First-principles data

defect complex of an oxygen vacancy and an added hydrogen atom near the a-SiO2/a-InGaZnO4 heterointerface (model 2), 1.7 Å deep in a-SiO2, measured from interface 1 | r2SCAN (remark: one site in one model; includes a wider rearrangement of the stack; not checked against measurements) | energy required to remove the H atom to a free neutral atom at fixed defect charge -1: 4.28 eV
O on C's site with added H near the interface of nitrided SiO2 on the polar faces of 4H-SiC, 6.8 Å into the 4H-SiC from interface 1, the Si face, (0001), of 4H-SiC against nitrided SiO2 | HISS (remark: one site in one model; the passivant doesn't stay bonded at the defect; not checked against measurements) | energy required to remove the H atom to a free neutral atom at fixed defect charge +1: 2.25 eV | energy required to remove the H atom to a free neutral atom at fixed defect charge 0: 1.67 eV | energy gained on binding a free H atom with the Fermi level at the top of the 4H-SiC valence band: 1.14 eV | binding energy relative to an isolated H atom with the Fermi level at midgap of 4H-SiC (positive = bound): 1.78 eV | Eb vs. free H atom (EF = Ec of 4H-SiC, > 0 if bound): 1.87 eV